DFT results

transition-state theory on r2SCAN+rVV10 gives one H2O molecule in densified form of amorphous SiO2 (at one cell's bottleneck, in a ring of 10 Si and 10 O atoms, centred 1.53 Å from the nearest atom of the undisturbed glass, closest contact H to O 1.48 Å) (remark: not checked against measurements; the glass is a bond-switching model; a lower path may be missing; uncertain by an order of magnitude or more; a real film may be far more permeable) a log10 of the permeability in mol/(m s Pa) (that cell's, dilute gas, 200 °C) of -25.6, a log10 of the permeability in mol/(m s Pa) (that cell's, dilute gas, 400 °C) of -22.9 and a log10 of the permeability in mol/(m s Pa) (that cell's, dilute gas, 900 °C) of -20.0.
r2SCAN ΔSCF gives an O atom (neighbours Zn at 1.94 Å (which has 4 O), In at 2.10 Å (6 O), In at 2.13 Å (6 O), In at 2.32 Å (6 O)) in a-InGaZnO (In:Ga:Zn = 2:1:3) (defect-free, quenched sample 1) (remark: not checked against measurements; a learned potential made the glass) a core-level O 1s binding-energy shift (relative to its element's mean in the defect-free film) of -0.30 eV.